DFT results

Task: estimate the DFT-r2SCAN result for In$_{3}$Rh$_{4}$Y (No. 166).
Answer: Y 4d partial density of states at the Fermi level per eV per Y atom 0.27, Rh 4d partial density of states at the Fermi level per eV per Rh atom 0.52, In 5s partial density of states at the Fermi level per eV per In atom 0.014 and In 5p partial density of states at the Fermi level per eV per In atom 0.25

Q: What does DFT-r2SCAN give for BiAuAs (No. 156)?
A: The Au 5d partial density of states at the Fermi level per eV per Au atom is 0.12, the Bi 6s partial density of states at the Fermi level per eV per Bi atom is 0.034, the Bi 6p partial density of states at the Fermi level per eV per Bi atom is 0.46, the As 4s partial density of states at the Fermi level per eV per As atom is 0.037 and the As 4p partial density of states at the Fermi level per eV per As atom is 0.69.

Task: estimate the DFT-r2SCAN result for Cr$_{5}$La$_{12}$C$_{15}$ (No. 189).
Answer: La 5d partial density of states at the Fermi level per eV per La atom 0.22, La 4f partial density of states at the Fermi level per eV per La atom 0.034, Cr 3d partial density of states at the Fermi level per eV per Cr atom 0.17 and C 2p partial density of states at the Fermi level per eV per C atom 0.10

Q: What does DFT-r2SCAN give for InPt$_{2}$Mg$_{4}$Ge (No. 187)?
A: The Pt 5d partial density of states at the Fermi level per eV per Pt atom is 0.11, the In 5s partial density of states at the Fermi level per eV per In atom is 0.043, the In 5p partial density of states at the Fermi level per eV per In atom is 0.34, the Ge 4s partial density of states at the Fermi level per eV per Ge atom is 0.050 and the Ge 4p partial density of states at the Fermi level per eV per Ge atom is 0.25.

Task: estimate the r²SCAN+rVV10 result for Sn4SbTe2Se (P2/m).
Answer: Sn 5s partial density of states at the Fermi level per eV per Sn atom 0.18, Sn 5p partial density of states at the Fermi level per eV per Sn atom 0.21, Sb 5s partial density of states at the Fermi level per eV per Sb atom 0.028, Sb 5p partial density of states at the Fermi level per eV per Sb atom 0.64, Te 5s partial density of states at the Fermi level per eV per Te atom 0.022 and Te 5p partial density of states at the Fermi level per eV per Te atom 0.39

Task: estimate the DFT-r2SCAN result for CaZnGe (P63/mmc).
Answer: Ca 3d partial density of states at the Fermi level per eV per Ca atom 0.29, Zn 3d partial density of states at the Fermi level per eV per Zn atom 0.008, Ge 4s partial density of states at the Fermi level per eV per Ge atom 0.003 and Ge 4p partial density of states at the Fermi level per eV per Ge atom 0.18

Task: estimate the DFT-r2SCAN result for Y3Pd12Sb (P4/mmm).
Answer: Y 4d partial density of states at the Fermi level per eV per Y atom 0.29, Pd 4d partial density of states at the Fermi level per eV per Pd atom 0.12, Sb 5s partial density of states at the Fermi level per eV per Sb atom 0.027 and Sb 5p partial density of states at the Fermi level per eV per Sb atom 0.49

Q: What does DFT-r2SCAN give for CoTbC$_{2}$ (No. 38)?
A: The Tb 5d partial density of states at the Fermi level per eV per Tb atom is 0.24, the Co 3d partial density of states at the Fermi level per eV per Co atom is 0.77 and the C 2p partial density of states at the Fermi level per eV per C atom is 0.12.

Q: What does DFT-r2SCAN give for AgNiMg$_{2}$ (No. 123)?
A: The Ni 3d partial density of states at the Fermi level per eV per Ni atom is 0.70 and the Ag 4d partial density of states at the Fermi level per eV per Ag atom is 0.030.

Task: estimate the DFT-r2SCAN result for PtCoP (No. 216).
Answer: Co 3d partial density of states at the Fermi level per eV per Co atom 0.44, Pt 5d partial density of states at the Fermi level per eV per Pt atom 0.20 and P 3p partial density of states at the Fermi level per eV per P atom 0.21

Task: estimate the DFT-r2SCAN result for Pd$_{2}$BaSi (No. 59).
Answer: Ba 5d partial density of states at the Fermi level per eV per Ba atom 0.39, Pd 4d partial density of states at the Fermi level per eV per Pd atom 0.18 and Si 3p partial density of states at the Fermi level per eV per Si atom 0.43

Q: What does DFT-r2SCAN give for Sc2Ru2Ga (Immm)?
A: The Sc 3d partial density of states at the Fermi level per eV per Sc atom is 0.37, the Ru 4d partial density of states at the Fermi level per eV per Ru atom is 0.69, the Ga 4s partial density of states at the Fermi level per eV per Ga atom is 0.037 and the Ga 4p partial density of states at the Fermi level per eV per Ga atom is 0.30.